formula  symmetry  case  functional  remark  result
Rh(100) surface carrying 3.5 adsorbed oxygen atoms per nm², with no termination before adsorption  -  surface unit cell of 1.15 nm²  RPBE//r2SCAN+rVV10  r2SCAN+rVV10 missed its lab check on level shifts  work function 5.20 eV; change in work function from the unmodified surface 0.28 eV
SrPb  Cmcm  r²SCAN meta-GGA geometry, axes labelled b, a, c from longest to shortest  HSE06  -  mean Fermi velocity 6.94 ×10⁵ m/s
amorphous oxide with a metal composition of In:Ga:Zn = 1:2:1  -  O atom (bonded to 2 In and 2 Zn; 3.79 Å from the defect) at interstitial H (charge -1; as a hydroxyl; nearest metals In at 2.5 Å, In at 2.6 Å, In at 2.6 Å, Ga at 2.9 Å and In at 3.0 Å)  r2SCAN  such values missed their lab check; a learned potential made the glass; it may ionize in a larger cell; metals trap two of the electrons, and in HSE06 such forms are almost never as stable as charge +1; includes a lasting rearrangement of the glass  quadrupole coupling C_Q of ¹⁷O -2.18 MHz; field-gradient asymmetry η 0.70
one Li atom on free-standing monolayer 1H-MoS2 with Re in place of one Mo  -  -  HSE06+rVV10 on r2SCAN+rVV10 geometries  the same calculation in r2SCAN+rVV10 missed its lab check  binding energy (at its deepest site, against the free atom, positive if bound) 2.21 eV; energy relative to the free atom (at the transition state for passing through) 0.78 eV; energy relative to an adatom on the pristine sheet (at its deepest site) -0.28 eV; energy relative to an adatom on the pristine sheet (at the transition state for passing through) 2.71 eV
bare Ir(111)  -  C atom (bonded to 3 H and C) of intact adsorbed EtOH, coverage 0.98 per nm²  r2SCAN ΔSCF on r2SCAN+rVV10 geometries  not checked against measurements  core-level C 1s binding-energy shift (relative to C bonded to 3 H and C in gaseous EtOH, after adding the adsorbate-free surface's work function) -0.80 eV; initial-state part of the C 1s shift (relative to C bonded to 3 H and C in gaseous EtOH, after adding the adsorbate-free surface's work function) 1.39 eV; final-state (screening) part of the C 1s shift (relative to C bonded to 3 H and C in gaseous EtOH, after adding the adsorbate-free surface's work function) -2.19 eV
bare Cu2O(111)  -  Cl atom (bonded to Cu of the surface) of the adsorbed product of the step HfCl4 → HfCl3* + Cl*, coverage 0.81 per nm²  r2SCAN ΔSCF on r2SCAN+rVV10 geometries  not checked against measurements; another termination may be more stable; the surface is metastable, as it has a lower form; the product may have lower forms  initial-state part of the Cl 2p3/2 shift (relative to Cl bonded to Hf in gaseous HfCl4) -1.70 eV
the gas-phase ion-pair formation e⁻ + GaMe2(Me-amd) → GaMe(Me-amd)⁺ + CH3⁻ + e⁻  -  Me-amd: N,N'-dimethylacetamidinato  ωB97M-V//ωB97X-D3(BJ)  not checked against measurements  thermochemical threshold energy at 0 K 8.37 eV
ZnO (P63mc) with Ti on 2.78% of the Zn sites (1.2×10²¹ cm⁻³)  -  periodic array of neutral dopants, at the undoped r2SCAN lattice, no spin-orbit coupling  LAK on r2SCAN geometries  not checked against measurements  mean energy of the third-lowest Ti d level in the conduction band (above the valence band edge) 4.13 eV; bottom of the third-lowest Ti d level in the conduction band (above the valence band edge) 3.71 eV; top of the third-lowest Ti d level in the conduction band (above the valence band edge) 4.45 eV; filling of the third-lowest Ti d level in the conduction band 0.0 %; share on Ti of the third-lowest Ti d level in the conduction band 59 %
amorphous HfO2 with 6.7 OH per nm²  -  reaction O-Hf(NMe2)3* + H2O → O-Hf(NMe2)2(OH)* + HNMe2 (co-reactant's ligand exchange; following O-H* + Hf(NMe2)4 → O-Hf(NMe2)3* + HNMe2; the grafted Hf is bonded to one O and one OH of the surface), 1.19 nm² cell  transition-state theory on HSE06-D3(BJ)//r2SCAN+rVV10  r2SCAN+rVV10 missed its lab check on barriers; a barrierless path may exist; one patch of a glass that a learned potential made; the barrier may be largely the molecule's release from another site  log10 of the rate constant of crossing the barrier in s⁻¹ (from the adsorbed state, 100 °C) 10.9; log10 of the rate constant of crossing the barrier in s⁻¹ (from the adsorbed state, 200 °C) 11.3; log10 of the rate constant of crossing the barrier in s⁻¹ (from the adsorbed state, 300 °C) 11.5; log10 of the rate constant of crossing the barrier in s⁻¹ (from the adsorbed state, 400 °C) 11.7
amorphous oxide with a metal composition of In:Ga:Zn = 10:1:1  -  O atom (bonded to 4 In; 3.46 Å from the defect) at interstitial H (charge +1; as a hydroxyl; nearest metals Zn at 2.2 Å, In at 2.6 Å, In at 2.7 Å, In at 2.8 Å and In at 2.9 Å)  r2SCAN  such values missed their lab check; a learned potential made the glass  quadrupole coupling C_Q of ¹⁷O 2.52 MHz; field-gradient asymmetry η 0.39
4H-carborundum  -  B in an interstitial position, M_tot = 1 μ_B at q = 0, M_tot = 0 μ_B at q = -1  HSE06  one charge is never the lowest (negative U)  transition level above valence band (0/-1) 2.26 eV; transition level below conduction band (0/-1) 0.88 eV
a-SiO2 (4.1 OH/nm²)  -  reaction O-H* + Mo(NtBu)2(NMe2)2 → O-Mo(NtBu)2(NMe2)* + HNMe2 (Mo(NtBu)2(NMe2)2 = bis(tert-butylimido)bis(dimethylamido)molybdenum) at a full inhibitor layer of bis(dimethylamino)dimethylsilane (bound by SiMe2(NMe2)2 + H* → SiC4H12N* + C2H7N; 2.1 per nm²), 1.45 nm² surface unit cell  HSE06-D3(BJ)//r2SCAN+rVV10  not checked against measurements; one patch of a glass that a learned potential made; the slab has a lower form  reaction energy (from the separated reactants to the adsorbed products) -0.22 eV; reaction energy (from the separated reactants to the separated products) 0.18 eV
gaseous FeCl(CO)4⁺  -  singlet, cation of: tetracarbonylchloroiron  ωB97X-D3(BJ)  a ground state's spin is unsure  Hirshfeld charge on the Fe atom 0.18 e; Hirshfeld charge on the Cl atom -0.08 e; least positive Hirshfeld charge on one carbonyl ligand 0.22 e; most positive Hirshfeld charge on one carbonyl ligand 0.23 e
pristine copper (111) substrate  -  N atom (bonded to 2 C and Si; one of 3 alike) of intact adsorbed SiH(NMe2)3, areal coverage of 1.14 per square nanometer  r2SCAN ΔSCF on r2SCAN+rVV10 geometries  its lab check passed, but had no case like this; the hole is probably overscreened in this small cell  core-level N 1s binding energy (from the Fermi level, calibrated to one measured line) 398.89 eV
O vacancy with 2 added H near the a-SiO2/a-InGaZnO4 interface (model 2)  -  in the amorphous InGaZnO4, 2.3 Å away from interface 1  r2SCAN  one site in one model; the defect moves or rebonds away from this site; an unsure charge correction; a lower structure may be missing; the passivant doesn't stay bonded at the defect; its depth differs with its charge; not checked against measurements  binding energy (positive if bound) relative to 2 separate atoms of interstitial H 5.0 Å into the amorphous InGaZnO4 (Fermi level at the VBM of amorphous InGaZnO4) 0.55 eV; binding energy (positive if bound) relative to 2 separate atoms of interstitial H 5.0 Å into the amorphous InGaZnO4 (Fermi level at mid-gap of amorphous InGaZnO4) 0.55 eV; binding energy (positive if bound) relative to 2 separate atoms of interstitial H 5.0 Å into the amorphous InGaZnO4 (Fermi level at the CBM of amorphous InGaZnO4) 0.55 eV
an O vacancy with added 2 H near the interface of amorphous HfO2 on amorphous SiO2  -  0.3 Å into the amorphous HfO2 from interface 1  r2SCAN  one site in one model; a metastable level in HSE06; the same calculation in HSE06 missed its lab check  transition level above valence band of amorphous HfO2 (-1/-2) 3.31 eV
Al0.83Sc0.17N (wurtzite), Y content 16.7% of cation sites  -  stress-free, Al32Sc8Y8N48 SQS supercell, one configuration  PBEsol  the same calculation in r2SCAN+rVV10 missed its lab check  optical permittivity perpendicular to c 5.55; optical permittivity along c 5.74
amorphous oxide with a metal composition of In:Ga:Zn = 1:4:1  -  Ga atom (bonded to 4 O; 3.15 Å from the defect) at interstitial H (charge -1; as H on metal; nearest metals Ga at 1.6 Å, Ga at 2.9 Å, Ga at 3.1 Å, In at 3.2 Å and In at 3.2 Å)  r2SCAN  not checked against measurements; a learned potential made the glass; usually not the lowest form at this charge; includes a lasting rearrangement of the glass; without the cell's charged background, about 0.2 eV higher per unit of positive charge; with the core hole its sign may differ  initial-state Ga 1s binding-energy shift (relative to its element's mean in the defect-free film) -0.12 eV; initial-state Ga 1s binding-energy shift (relative to the same atom without the defect) -0.28 eV
bixbyite In2O3  Ia-3  Pt migration by the interstitial mechanism, path: the lowest for long-range travel, charge +2  r2SCAN  depends on the cell's size; not checked against measurements  migration barrier 1.35 eV; migration volume (positive if pressure raises the barrier) 7.5 Å³; slope of the migration barrier with tensile biaxial strain in the (001) plane (minimum over orientations) -133 meV/%; slope of the migration barrier with tensile biaxial strain in the (001) plane (maximum over orientations) -17 meV/%; slope of the migration barrier with tensile strain under uniaxial stress along [110] (minimum over orientations) -112 meV/%; slope of the migration barrier with tensile strain under uniaxial stress along [110] (maximum over orientations) 100 meV/%
gas-phase dissociation MoCp(NH2)⁻ → MoCp + NH2⁻  -  -  ωB97M-V//ωB97X-D3(BJ)  not checked against measurements  dissociation energy at 0 K 3.95 eV
cyclo[C(CH2CH3)CH2CH2CHCHCH]* → cyclo[C(CH2CH3)CH2CHCHCHCH]* + H* on Ru(10-15)  -  -  RPBE//rev-vdW-DF2  -  activation barrier from the adsorbed reactant 0.46 eV; energy of the transition state relative to the gas-phase reactant -0.94 eV
2H-MoS2  P63/mmc  O on S's site next to interstitial H, 2H polytype, at the measured lattice, charge +1, atom: Mo with 1 O at 2.17 Å and 5 S at 2.39 to 2.40 Å, 2.2 Å from the defect  PBEsol ΔSCF on r2SCAN geometries  such values missed their lab check, which had only other elements  core-level Mo 3d binding-energy shift (relative to the perfect crystal) 0.62 eV
surface reaction AlI2(ads) + NiCl2(ads) → AlClI2(ads) + NiCl(ads) on Al/Ni-terminated NiAl(110)  -  -  harmonic transition-state theory on RPBE//rev-vdW-DF2  a pose with a barely broken bond is lower; further bonds break past the saddle  log10 of the backward rate constant in s⁻¹ (300 °C, per site at unit coverages) 7.7
oxygen-vacancy–fluorine complex near the interface of an amorphous Al2O3 film on amorphous InGaZnO4  -  in the amorphous InGaZnO4, 0.2 Å away from interface 1  HISS  one site in one model; shallow levels aren't counted  stable charge across the gap of amorphous InGaZnO4 1 e